Calculations on Mg$_{2}$CuInSe$_{4}$ (magnesium copper indium selenide) (space group I$\bar{4}$2m) (with the lattice vectors of Mg$_{2}$CuGaSe$_{4}$) with evGW@r²SCAN yield a theoretical E$_{g}$^dir of 1.983 eV.
With HSE06, we obtain for half-Heusler SnRhNb (-0.75% strain applied along the [111] axis) a theoretical E$_{g}$^dir of 1.524 eV.
With HSE06, we obtain for La$_{2}$CdSiO$_{6}$ (space group R$\bar{3}$) a theoretical E$_{g}$^dir of 5.878 eV.
Calculations on hexagonal cadmium selenide (+2% strain applied along the [1$\bar{1}$00] axis) with GW (G₀W₀@PBEsol) yield a theoretical E$_{g}$^dir of 1.168 eV. Experimentally, unstrained CdSe (P63mc) has a band gap of 1.8 eV (0 K).
With r²SCAN, we obtain for ScInGa$_{2}$N$_{4}$ (scandium indium gallium nitride) (space group P2/m) (+3% strain applied along the [001] axis) a theoretical E$_{g}$^dir of 1.262 eV.
Calculations on barium oxide (space group P6$_{3}$/mmc) with PBEsol yield a theoretical E$_{g}$^dir of 2.162 eV. Experimentally, BaO (NaCl type, Fm-3m) has a smallest direct gap of 3.98 eV (single crystal, 2 K, direct gap at X point).
With HSE06, we obtain for BaMgW2O8 (space group I-4m2) a theoretical E$_{g}$^dir of 5.641 eV.
Calculations on ZrTi2GeO8 (space group I-4) with PBEsol0 yield a theoretical E$_{g}$^dir of 5.008 eV.